Simulation summary

Q: What does PBE give for Fe3Ni4 [C2/m] (-2% biaxial strain in the (100) plane)?
A: The mean atomic volume is 11.1 Å³ per atom.

Task: estimate the WC result for Pb₂TiVO₆ [P4/mmm].
Answer: mean atomic volume 11.8 Å³ per atom